Relaxed structures from a DFT study of interstitial C near the interface of nitrided SiO2 on the polar faces of 4H-SiC

They can include metastable forms and reference structures, such as a clean host or a free molecule. Learned potentials proposed many of the starting structures, and made any amorphous part.

A periodic cell (C84H3N13O62Si122, charge -1, net moment 1 μB), relaxed in r2SCAN:
284
Lattice="11.0972 0 0 -0.4268 11.089 0 -0.4669 -0.38 26.8402" pbc="T T T"
C 7.992 0.707 0.535
C 2.033 2.065 0.708
C 3.295 7.292 0.69
C 0.217 7.954 0.682
C 10.136 2.945 0.792
C 6.348 6.522 0.753
N 5.013 1.385 0.909
C 1.223 5.065 0.855
N 8.385 8.787 0.871
N 5.415 9.569 0.852
N 2.458 10.255 0.927
N 10.55 10.975 0.885
N 7.104 3.619 0.959
N 4.204 4.292 0.961
N 9.259 5.83 0.996
Si 7.114 10.008 1.246
Si 9.736 1.139 1.304
Si 6.688 1.914 1.343
Si 5.037 7.857 1.279
Si 2.002 8.556 1.325
Si 10.053 9.292 1.291
Si 1.584 0.328 1.354
Si 3.767 2.596 1.357
Si 0.772 3.34 1.422
Si 8.785 4.144 1.43
Si 5.851 4.783 1.436
Si 2.954 5.519 1.424
Si 8.058 7.081 1.402
Si 4.148 10.763 1.352
Si -0.15 6.256 1.465
C 1.585 0.384 3.234
C 9.692 1.139 3.201
C 6.722 1.869 3.224
C 3.722 2.599 3.247
C 5.005 7.775 3.188
C 2.001 8.499 3.214
C 10.134 9.242 3.198
C 7.145 10.03 3.166
C 4.156 10.739 3.232
C 0.756 3.342 3.283
C 8.841 4.096 3.293
C 5.865 4.833 3.299
C 2.894 5.566 3.286
C -0.112 6.291 3.31
C 7.99 7.062 3.274
Si 6.302 0.149 3.85
Si 3.721 9.008 3.85
Si 8.851 10.491 3.841
Si 3.296 0.877 3.877
Si 0.308 1.613 3.875
Si 8.418 2.36 3.884
Si 5.434 3.094 3.898
Si 2.463 3.834 3.916
Si 10.558 4.566 3.924
Si 7.565 5.334 3.924
Si 4.591 6.068 3.907
Si 1.6 6.785 3.899
Si 9.7 7.543 3.907
Si 6.709 8.303 3.859
Si 0.73 9.742 3.862
C 6.323 0.152 5.726
C 3.722 9.007 5.744
C 0.735 9.739 5.747
C 8.856 10.484 5.745
C 3.302 0.878 5.76
C 0.307 1.618 5.755
C 8.428 2.36 5.773
C 5.44 3.096 5.787
C 2.458 3.838 5.799
C 10.561 4.572 5.801
C 7.565 5.329 5.803
C 4.587 6.068 5.793
C 1.595 6.783 5.777
C 9.698 7.54 5.793
C 6.704 8.289 5.767
Si 4.198 10.746 6.337
Si 1.582 0.377 6.373
Si 9.705 1.116 6.392
Si 6.726 1.866 6.407
Si 3.732 2.597 6.418
Si 0.748 3.334 6.418
Si 8.846 4.089 6.408
Si 5.857 4.828 6.426
Si 2.882 5.57 6.428
Si -0.116 6.305 6.415
Si 7.986 7.056 6.423
Si 4.997 7.794 6.42
Si 2.008 8.505 6.39
Si 10.135 9.263 6.414
Si 7.149 10.008 6.399
C 1.587 0.357 8.232
C 4.253 10.762 8.166
C 9.706 1.11 8.271
C 6.729 1.878 8.294
C 3.732 2.602 8.301
C 0.752 3.326 8.302
C 8.839 4.095 8.279
C 5.85 4.827 8.314
C 2.881 5.582 8.311
C -0.124 6.307 8.292
C 7.985 7.05 8.316
C 4.991 7.789 8.315
C 1.995 8.511 8.259
C 10.133 9.262 8.312
C 7.156 10.001 8.292
Si 2.554 10.256 8.75
Si -0.095 -0.102 8.94
Si 8 0.639 8.931
Si 5.014 1.367 8.922
Si 2.046 2.033 8.918
Si 10.105 2.841 8.873
Si 7.143 3.601 8.935
Si 1.171 5.089 8.904
Si 9.274 5.809 8.937
Si 6.268 6.557 8.95
Si 8.429 8.78 8.944
Si 5.434 9.512 8.932
Si 4.139 4.332 8.956
Si 3.273 7.333 8.981
Si 0.31 8.026 8.952
C 2.925 10.332 10.417
C 10.083 2.845 10.728
C 7.978 0.654 10.834
C 5.071 1.444 10.826
C 2.026 2.034 10.795
C 7.152 3.627 10.833
C 1.157 5.091 10.774
C 9.25 5.79 10.842
C 6.259 6.555 10.847
C 8.443 8.771 10.842
C 5.533 9.483 10.841
C -0.191 -0.077 10.855
C 4.136 4.327 10.868
C 3.248 7.294 10.905
C 0.225 7.947 10.869
Si 0.729 3.323 11.188
Si 9.668 1.163 11.448
Si 6.727 1.917 11.447
Si 8.86 4.071 11.447
Si 7.981 7.051 11.444
C 1.929 10.098 11.384
Si 4.316 10.783 11.39
Si 3.706 2.58 11.468
Si 5.856 4.83 11.48
Si 2.838 5.538 11.512
Si -0.156 6.24 11.501
Si 4.977 7.786 11.496
Si 10.126 9.272 11.487
Si 7.179 10.001 11.462
Si 1.407 0.465 11.694
Si 1.861 8.351 11.654
C 0.709 3.315 12.92
C 6.674 1.891 13.323
C 7.987 7.059 13.316
C 4.112 10.705 13.319
C 9.699 1.182 13.36
C 3.673 2.601 13.387
C 8.882 4.052 13.374
C 5.889 4.832 13.401
C 4.958 7.728 13.429
C 10.109 9.308 13.415
C 7.114 10.014 13.356
C 2.812 5.486 13.461
C -0.15 6.238 13.473
C 1.926 8.396 13.521
C 1.512 0.455 13.665
Si 6.24 0.158 13.941
Si 8.384 2.364 13.947
Si 2.196 3.728 13.915
Si -0.4 4.39 13.928
Si 7.644 5.332 13.935
Si 3.66 8.971 13.949
Si 3.31 0.88 14.019
Si 0.31 1.865 14.007
Si 5.406 3.126 13.993
Si 9.666 7.577 13.979
Si 6.689 8.27 13.979
Si 8.8 10.559 13.965
Si 4.541 5.965 14.064
Si 0.696 9.73 14.149
Si 1.543 6.677 14.165
C 0.696 3.356 15.246
H 6.708 8.264 15.462
O 3.646 0.952 15.644
O 8.373 2.197 15.593
O 7.924 5.451 15.559
O 3.485 8.94 15.591
O 8.559 10.741 15.608
N 6.297 0.403 15.694
O 4.556 5.689 15.714
N 9.5 7.759 15.701
N 5.367 3.103 15.762
N 1.613 6.739 15.939
N 0.726 9.398 15.898
Si 7.915 0.751 16.201
Si 5.058 1.46 16.297
H 0.68 3.354 16.335
Si 2.133 8.398 16.319
Si 8.958 6.312 16.456
Si 4.998 4.492 16.738
Si -0.634 8.745 16.75
O 10.311 5.426 16.772
Si 0.578 6.224 17.235
O 6.101 5.156 17.745
O 7.901 0.857 17.785
O 3.894 3.925 17.834
O 8.184 6.782 17.771
O -0.001 7.653 17.79
O 4.908 1.515 17.919
O 2.596 8.368 17.854
O 9.724 9.661 17.867
Si 6.844 6.345 18.542
Si 3.982 2.581 18.746
O 1.137 5.622 18.658
O 5.915 7.664 18.715
O 0.256 0.64 18.834
O 2.502 1.969 18.952
Si 9.985 10.462 19.236
Si 7.601 0.381 19.285
O 6.011 10.333 19.343
Si 2.452 8.834 19.375
O 2.045 10.399 19.36
Si 1.707 0.724 19.558
O 8.984 -0.232 19.816
Si 5.512 8.833 19.762
O 7.411 5.816 19.956
O 3.925 8.786 20.034
O 7.38 1.733 20.143
O 10.12 6.22 20.143
Si 0.662 6.368 20.053
O 1.419 7.824 20.129
O 4.596 2.801 20.219
O -0.399 9.803 20.576
Si 8.783 5.52 20.763
O 8.904 3.89 20.866
O 1.416 0.855 21.163
O 6.214 8.441 21.159
Si 7.893 2.708 21.341
O 1.172 5.633 21.41
Si 5.104 2.615 21.736
Si 0.2 10.675 21.831
O 6.523 3.387 21.903
O 5.421 1.074 22.153
O 8.562 6.128 22.234
O 7.593 10.414 22.166
O 8.626 1.833 22.496
Si 6.598 9.201 22.515
O 3.961 3.123 22.745
O 10.519 0.063 22.773
O 1.252 9.906 22.798
Si 8.96 0.329 23.001
Si 1.279 5.78 23.009
O 5.305 9.813 23.26
O 2.338 6.921 23.438
Si 5.274 0.243 23.536
Si 7.72 6.605 23.505
O 7.327 8.158 23.465
O 1.815 4.375 23.573
O 6.39 5.696 23.665
O -0.113 6.137 23.733
O 3.712 0.227 23.868
Si 3.175 3.661 24.041
Si 2.029 10.358 24.156
O 8.615 0.009 24.567
O 4.586 7.316 24.672
O 6.139 0.879 24.77
O 4.196 4.677 24.776
Si 5.29 5.86 24.827
O 8.625 6.532 24.821
Si 2.99 7.523 24.782
O 2.571 9.058 24.921
O 1.498 0.13 25.12
O 2.651 2.524 25.062
Si 10.119 6.053 25.1
O -0.052 2.161 25.198
O 8.274 2.368 25.337
O 9.983 4.468 25.449
Si 7.6 0.869 25.512
Si 1.422 1.652 25.68
Si 9.737 2.911 25.818
O 2.535 6.7 26.11
O -0.285 7.15 26.111
O 6.127 5.87 26.2
H 0.802 4.694 26.606

A periodic cell (C84H3N13O62Si122, charge -1, net moment 1 μB), relaxed in r2SCAN:
284
Lattice="11.0972 0 0 -0.4268 11.089 0 -0.4669 -0.38 26.8402" pbc="T T T"
C 7.977 0.708 0.537
C 2.022 2.064 0.706
C 3.281 7.291 0.69
C 0.203 7.954 0.678
C 10.124 2.947 0.785
C 6.334 6.52 0.75
N 4.998 1.383 0.914
C 1.211 5.062 0.853
N 8.365 8.791 0.873
N 5.394 9.568 0.851
N 2.441 10.255 0.928
N 10.536 10.978 0.883
N 7.087 3.613 0.96
N 4.188 4.288 0.965
N 9.244 5.83 0.991
Si 7.091 10.01 1.246
Si 9.723 1.144 1.3
Si 6.672 1.909 1.349
Si 5.021 7.856 1.279
Si 1.988 8.555 1.326
Si 10.038 9.295 1.287
Si 1.569 0.329 1.355
Si 3.752 2.593 1.362
Si 0.759 3.337 1.421
Si 8.769 4.143 1.424
Si 5.836 4.781 1.435
Si 2.939 5.517 1.424
Si 8.042 7.081 1.398
Si 4.13 10.763 1.356
Si -0.164 6.254 1.458
C 1.571 0.384 3.237
C 9.675 1.148 3.195
C 6.701 1.863 3.236
C 4.989 7.776 3.19
C 1.989 8.5 3.215
C 10.116 9.246 3.194
C 7.113 10.034 3.166
C 4.133 10.739 3.237
C 3.706 2.595 3.255
C 0.741 3.337 3.283
C 8.823 4.096 3.286
C 5.85 4.833 3.298
C 2.879 5.565 3.286
C -0.124 6.289 3.302
C 7.973 7.062 3.266
Si 8.818 10.504 3.819
Si 6.264 0.147 3.875
Si 3.278 0.873 3.891
Si 0.292 1.608 3.881
Si 8.397 2.364 3.886
Si 5.418 3.095 3.901
Si 2.447 3.832 3.914
Si 10.54 4.562 3.914
Si 7.551 5.335 3.922
Si 4.577 6.067 3.907
Si 1.588 6.788 3.898
Si 9.684 7.54 3.892
Si 6.695 8.303 3.857
Si 3.708 9.011 3.856
Si 0.718 9.743 3.86
C 0.722 9.737 5.746
C 8.801 10.511 5.699
C 6.258 0.147 5.774
C 3.279 0.875 5.783
C 0.291 1.607 5.771
C 8.399 2.367 5.777
C 5.422 3.101 5.787
C 2.441 3.836 5.796
C 10.542 4.564 5.784
C 7.553 5.334 5.8
C 4.576 6.067 5.792
C 1.589 6.788 5.777
C 9.685 7.54 5.767
C 6.694 8.289 5.765
C 3.715 9.008 5.753
Si 10.076 9.296 6.336
Si 1.57 0.364 6.399
Si 9.672 1.123 6.386
Si 6.696 1.867 6.417
Si 3.718 2.6 6.416
Si 0.727 3.333 6.411
Si 8.83 4.097 6.415
Si 5.849 4.831 6.426
Si 2.87 5.565 6.422
Si -0.126 6.296 6.39
Si 7.984 7.059 6.422
Si 4.994 7.789 6.42
Si 2.016 8.51 6.398
Si 7.114 10.012 6.399
Si 4.127 10.73 6.418
C -0.111 6.308 8.248
C 10.035 9.343 8.162
C 1.574 0.353 8.281
C 9.669 1.13 8.263
C 6.692 1.873 8.306
C 3.725 2.599 8.295
C 0.732 3.332 8.289
C 8.832 4.117 8.289
C 5.85 4.827 8.314
C 2.882 5.555 8.305
C 7.994 7.054 8.317
C 4.997 7.778 8.311
C 2.014 8.492 8.275
C 7.101 10.01 8.291
C 4.112 10.721 8.317
Si 0.208 8.114 8.761
Si -0.14 -0.098 8.916
Si 7.972 0.639 8.93
Si 4.984 1.356 8.943
Si 2.026 2.064 8.894
Si 10.085 2.854 8.87
Si 7.138 3.604 8.939
Si 1.163 5.094 8.901
Si 8.407 8.792 8.926
Si 5.404 9.501 8.947
Si 4.148 4.321 8.956
Si 9.312 5.847 8.96
Si 6.289 6.553 8.951
Si 3.289 7.275 8.961
Si 2.39 10.192 8.973
C -0.108 8.37 10.429
C 10.081 2.864 10.723
C -0.169 0.009 10.829
C 7.965 0.652 10.834
C 4.986 1.347 10.844
C 2.057 2.009 10.761
C 7.146 3.596 10.838
C 1.215 4.988 10.764
C 6.333 6.533 10.85
C 8.297 8.834 10.829
C 4.173 4.299 10.868
C 9.325 5.808 10.876
C 3.398 7.216 10.876
C 5.379 9.486 10.854
C 2.406 10.165 10.9
Si 0.749 3.26 11.177
C 0.666 7.606 11.313
Si 9.675 1.197 11.444
Si 6.689 1.876 11.447
Si 8.039 7.071 11.441
Si 9.973 9.414 11.405
Si 1.565 0.342 11.502
Si 3.707 2.574 11.469
Si 8.869 4.073 11.454
Si 5.886 4.818 11.484
Si 2.876 5.505 11.498
Si 5.056 7.734 11.507
Si 7.057 10.028 11.463
Si 4.118 10.71 11.482
Si 2.19 8.426 11.634
Si -0.063 6.04 11.664
C 0.735 3.288 12.911
C 6.685 1.876 13.323
C 8.03 7.05 13.313
C 9.722 1.16 13.35
C 3.698 2.587 13.384
C 8.908 4.027 13.383
C 5.923 4.821 13.407
C 5.01 7.712 13.448
C 10.135 9.289 13.353
C 7.112 10.008 13.357
C 4.15 10.698 13.385
C 1.601 0.382 13.499
C 2.846 5.474 13.455
C 2.063 8.466 13.512
C -0.115 6.146 13.601
Si 0.368 1.788 13.92
Si 8.406 2.344 13.942
Si 2.222 3.697 13.912
Si 7.685 5.322 13.938
Si 8.817 10.536 13.945
Si 6.264 0.155 13.962
Si 3.339 0.867 14.022
Si 5.429 3.117 13.997
Si -0.368 4.309 13.996
Si 9.712 7.557 13.962
Si 6.737 8.255 13.989
Si 3.754 8.977 14.03
Si 4.578 5.952 14.067
Si 0.748 9.713 14.073
Si 1.601 6.696 14.151
C 0.753 3.21 15.241
H 6.763 8.258 15.471
O 8.388 2.182 15.587
O 7.979 5.454 15.557
O 8.565 10.725 15.589
N 6.307 0.401 15.712
O 3.64 0.959 15.655
O 4.58 5.681 15.716
N 9.537 7.78 15.682
O 3.589 8.944 15.666
N 5.38 3.095 15.766
N 0.766 9.419 15.838
N 1.686 6.788 15.929
Si 7.933 0.738 16.202
Si 5.062 1.456 16.306
H 0.752 3.169 16.33
Si 2.181 8.445 16.32
Si 9.019 6.324 16.442
Si 5.028 4.489 16.74
O 10.384 5.443 16.744
Si -0.593 8.773 16.714
Si 0.636 6.262 17.216
O 6.144 5.156 17.729
O 7.934 0.851 17.786
O 3.927 3.935 17.845
O 8.245 6.772 17.765
O 0.034 7.684 17.762
O 9.774 9.693 17.837
O 4.911 1.514 17.929
O 2.57 8.459 17.871
Si 6.895 6.342 18.524
O 1.183 5.662 18.646
O 5.972 7.667 18.697
O 0.315 0.641 18.831
Si 4.011 2.596 18.765
O 2.53 2.002 19.009
Si 10.029 10.471 19.221
Si 7.64 0.381 19.29
O 6.051 10.331 19.349
Si 2.481 8.865 19.408
O 2.114 10.44 19.467
Si 1.736 0.751 19.606
O 9.029 -0.228 19.81
Si 5.555 8.824 19.752
O 7.448 5.805 19.941
Si 0.694 6.385 20.049
O 3.969 8.762 20.023
O 7.422 1.734 20.147
O 10.152 6.226 20.139
O 1.446 7.843 20.143
O 4.652 2.827 20.224
O -0.365 9.805 20.564
Si 8.813 5.524 20.761
O 8.939 3.895 20.881
O 1.385 0.887 21.199
O 6.25 8.426 21.151
Si 7.932 2.706 21.351
O 1.198 5.639 21.402
Si 5.138 2.621 21.746
Si 0.205 10.669 21.837
O 6.563 3.377 21.925
O 5.435 1.072 22.145
O 8.57 6.148 22.224
O 7.583 10.428 22.162
O 8.672 1.828 22.5
Si 6.603 9.2 22.508
O 10.518 0.006 22.793
O 3.988 3.123 22.751
O 1.271 9.902 22.791
Si 8.967 0.317 23.009
Si 1.292 5.78 23.003
O 5.298 9.805 23.239
O 2.342 6.926 23.44
Si 5.277 0.237 23.524
Si 7.726 6.614 23.497
O 7.335 8.169 23.47
O 1.832 4.374 23.561
O 6.393 5.707 23.658
O -0.104 6.128 23.727
O 3.716 0.23 23.859
Si 3.187 3.659 24.039
Si 2.037 10.36 24.152
O 8.611 0.002 24.573
O 4.588 7.319 24.676
O 6.137 0.868 24.763
O 4.202 4.678 24.777
Si 5.295 5.864 24.824
O 8.631 6.532 24.812
Si 2.992 7.526 24.785
O 2.578 9.063 24.925
O 1.501 0.133 25.113
O 2.65 2.526 25.06
Si 10.123 6.05 25.092
O -0.056 2.158 25.195
O 8.267 2.365 25.333
O 9.979 4.465 25.443
Si 7.593 0.866 25.513
Si 1.42 1.653 25.676
Si 9.731 2.91 25.812
O 2.53 6.701 26.109
O -0.287 7.148 26.105
O 6.128 5.871 26.199
H 0.794 4.685 26.603

A periodic cell (C84H3N13O62Si122, charge -1, net moment 1 μB), relaxed in r2SCAN:
284
Lattice="11.0972 0 0 -0.4268 11.089 0 -0.4669 -0.38 26.8402" pbc="T T T"
C 7.993 0.7 0.541
C 2.033 2.056 0.713
C 3.293 7.284 0.693
C 0.215 7.945 0.685
C 10.136 2.937 0.796
C 6.347 6.512 0.754
N 5.013 1.375 0.917
C 1.222 5.055 0.86
N 8.384 8.781 0.88
N 5.414 9.562 0.86
N 2.457 10.246 0.935
N 10.551 10.968 0.893
N 7.103 3.607 0.964
N 4.202 4.281 0.966
N 9.257 5.821 0.999
Si 9.737 1.132 1.31
Si 6.688 1.903 1.349
Si 5.036 7.849 1.28
Si 2.001 8.547 1.331
Si 10.054 9.285 1.298
Si 7.113 10.002 1.253
Si 1.584 0.321 1.362
Si 3.766 2.585 1.363
Si 0.771 3.33 1.428
Si 8.783 4.134 1.432
Si 5.85 4.774 1.438
Si 2.953 5.509 1.425
Si 8.057 7.073 1.404
Si 4.147 10.755 1.36
Si -0.152 6.247 1.466
C 1.587 0.374 3.245
C 9.693 1.132 3.211
C 6.719 1.857 3.234
C 5.004 7.767 3.191
C 2.001 8.491 3.223
C 10.135 9.235 3.206
C 7.142 10.024 3.175
C 4.154 10.73 3.241
C 3.721 2.587 3.255
C 0.754 3.33 3.291
C 8.839 4.087 3.295
C 5.864 4.824 3.3
C 2.892 5.556 3.288
C -0.113 6.283 3.312
C 7.99 7.054 3.276
Si 8.849 10.484 3.847
Si 6.294 0.139 3.866
Si 3.296 0.865 3.891
Si 0.31 1.6 3.89
Si 8.416 2.352 3.889
Si 5.433 3.085 3.902
Si 2.462 3.823 3.917
Si 10.555 4.557 3.925
Si 7.564 5.326 3.925
Si 4.591 6.058 3.907
Si 1.599 6.776 3.901
Si 9.7 7.536 3.909
Si 6.709 8.294 3.861
Si 3.722 8.999 3.857
Si 0.732 9.735 3.874
C 8.853 10.479 5.749
C 6.306 0.139 5.751
C 3.303 0.865 5.781
C 0.312 1.601 5.778
C 8.422 2.352 5.778
C 5.436 3.089 5.789
C 2.455 3.826 5.797
C 10.556 4.564 5.799
C 7.564 5.324 5.802
C 4.587 6.058 5.791
C 1.595 6.772 5.778
C 9.699 7.537 5.794
C 6.705 8.281 5.767
C 3.725 8.995 5.752
C 0.74 9.73 5.765
Si 1.594 0.362 6.41
Si 9.699 1.111 6.398
Si 6.717 1.858 6.412
Si 3.731 2.59 6.421
Si 0.742 3.33 6.417
Si 8.84 4.084 6.41
Si 5.857 4.821 6.427
Si 2.883 5.555 6.422
Si -0.118 6.298 6.412
Si 7.988 7.05 6.424
Si 5.002 7.78 6.421
Si 2.018 8.491 6.397
Si 10.134 9.26 6.42
Si 7.148 9.998 6.402
Si 4.179 10.725 6.376
C 4.209 10.724 8.235
C 1.607 0.348 8.298
C 9.696 1.113 8.271
C 6.713 1.866 8.298
C 3.729 2.591 8.3
C 0.739 3.331 8.294
C 8.83 4.095 8.278
C 5.849 4.819 8.312
C 2.884 5.552 8.298
C -0.123 6.306 8.283
C 7.991 7.05 8.313
C 5.001 7.772 8.311
C 2.017 8.482 8.262
C 10.14 9.27 8.312
C 7.156 9.995 8.291
Si 2.521 10.194 8.848
Si 7.989 0.634 8.935
Si 5.002 1.354 8.931
Si 2.029 2.065 8.919
Si 10.093 2.846 8.875
Si 7.134 3.595 8.938
Si 1.169 5.092 8.901
Si 9.276 5.811 8.937
Si 0.317 8.024 8.948
Si 5.455 9.488 8.939
Si -0.109 -0.087 8.961
Si 4.145 4.315 8.96
Si 6.28 6.546 8.951
Si 3.291 7.273 8.982
Si 8.438 8.778 8.95
C 2.812 9.983 10.607
C 10.062 2.868 10.726
C 7.938 0.654 10.831
C 4.983 1.367 10.83
C 1.999 2.125 10.779
C 7.131 3.605 10.832
C 1.158 5.122 10.766
C 9.271 5.813 10.839
C 6.287 6.54 10.844
C 0.293 8.008 10.84
C 8.464 8.787 10.841
C 5.52 9.456 10.838
C 10.858 -0.017 10.854
C 4.148 4.296 10.866
C 3.292 7.205 10.891
Si 0.7 3.382 11.186
Si 9.619 1.193 11.449
Si 6.669 1.888 11.444
Si 8.848 4.09 11.447
Si 8.001 7.065 11.441
Si 4.253 10.694 11.426
Si 3.684 2.579 11.477
Si 5.858 4.823 11.481
Si 2.853 5.514 11.506
Si -0.12 6.3 11.486
Si 4.988 7.743 11.492
Si 1.984 8.492 11.539
Si 10.176 9.314 11.482
Si 7.171 9.995 11.458
C 1.753 10.295 11.528
Si 1.309 0.654 11.729
C 0.692 3.342 12.919
C 6.652 1.895 13.317
C 8 7.075 13.31
C 4.109 10.705 13.339
C 9.678 1.21 13.357
C 3.66 2.612 13.39
C 8.875 4.075 13.371
C 5.891 4.837 13.4
C 2.819 5.488 13.448
C 4.976 7.724 13.423
C 10.122 9.334 13.397
C 7.114 10.022 13.35
C -0.134 6.277 13.45
C 1.983 8.428 13.455
C 1.48 0.519 13.703
Si 6.235 0.162 13.944
Si 8.365 2.385 13.941
Si 2.184 3.748 13.915
Si -0.404 4.434 13.919
Si 7.643 5.354 13.934
Si 3.294 0.893 14.023
Si 0.281 1.91 14.033
Si 5.394 3.135 13.993
Si 9.68 7.607 13.963
Si 6.699 8.277 13.975
Si 3.682 8.967 13.952
Si 8.805 10.576 13.954
Si 4.544 5.97 14.06
Si 1.57 6.715 14.12
Si 0.731 9.753 14.082
C 0.679 3.408 15.247
H 6.717 8.273 15.458
O 3.644 0.961 15.648
O 8.354 2.217 15.586
O 7.926 5.481 15.555
O 3.518 8.937 15.592
O 8.561 10.761 15.597
N 6.296 0.41 15.695
O 4.556 5.693 15.71
N 9.508 7.792 15.684
N 5.363 3.109 15.76
N 0.755 9.41 15.849
N 1.626 6.762 15.905
Si 7.914 0.764 16.195
Si 5.057 1.466 16.296
H 0.664 3.416 16.336
Si 2.149 8.414 16.299
Si 8.962 6.35 16.445
Si 5.003 4.501 16.735
Si -0.604 8.777 16.716
O 10.313 5.46 16.757
Si 0.589 6.251 17.205
O 6.113 5.167 17.733
O 7.908 0.869 17.78
O 3.906 3.938 17.841
O 8.186 6.815 17.761
O 0.017 7.682 17.763
O 2.6 8.384 17.84
O 9.766 9.7 17.839
O 4.912 1.523 17.92
Si 6.851 6.357 18.53
O 1.143 5.644 18.633
Si 3.992 2.592 18.75
O 5.911 7.668 18.713
O 0.255 0.676 18.855
O 2.51 1.986 18.964
Si 9.998 10.478 19.225
Si 7.608 0.381 19.276
O 6.011 10.34 19.333
O 2.041 10.413 19.346
Si 2.452 8.848 19.36
Si 1.712 0.741 19.564
O 8.985 -0.251 19.799
Si 5.51 8.841 19.755
O 7.423 5.82 19.941
Si 0.669 6.378 20.035
O 3.922 8.802 20.026
O 7.396 1.729 20.144
O 10.127 6.224 20.132
O 1.421 7.837 20.116
O 4.612 2.805 20.222
O -0.39 9.815 20.568
Si 8.791 5.521 20.751
O 8.913 3.891 20.858
O 1.434 0.857 21.174
O 6.212 8.45 21.153
Si 7.907 2.707 21.339
O 1.179 5.646 21.397
Si 5.118 2.614 21.739
Si 0.209 10.676 21.829
O 6.537 3.384 21.906
O 5.432 1.071 22.156
O 8.564 6.124 22.225
O 7.599 10.417 22.165
O 8.641 1.836 22.497
Si 6.603 9.203 22.51
O 10.527 0.059 22.774
O 3.976 3.118 22.751
O 1.256 9.902 22.799
Si 8.969 0.329 23.001
Si 1.285 5.779 22.997
O 5.313 9.811 23.264
O 2.343 6.918 23.44
Si 5.279 0.24 23.537
Si 7.724 6.601 23.496
O 7.332 8.155 23.456
O 1.824 4.371 23.554
O 6.391 5.696 23.664
O -0.105 6.13 23.731
O 3.717 0.223 23.869
Si 3.178 3.659 24.038
Si 2.034 10.354 24.155
O 8.621 0.01 24.568
O 4.588 7.314 24.684
O 6.141 0.875 24.776
O 4.194 4.677 24.778
Si 5.293 5.857 24.828
O 8.63 6.526 24.812
Si 2.991 7.519 24.785
O 2.574 9.055 24.924
O 1.504 0.127 25.122
O 2.648 2.527 25.064
Si 10.123 6.048 25.096
O -0.051 2.154 25.204
O 8.274 2.366 25.343
Si 7.603 0.865 25.514
O 9.986 4.463 25.453
Si 1.424 1.648 25.682
Si 9.738 2.907 25.821
O 2.53 6.697 26.114
O -0.287 7.144 26.113
O 6.131 5.86 26.202
H 0.799 4.68 26.61
